Simulation summary

Si9H glass (2.382 g/cm3) by r²SCAN+rVV10 (remark: a learned potential made the glass) -> Young's modulus 115.617 GPa, mean bond length 2.339 Å, formation energy 0.272 eV/atom, pressure 3.137 GPa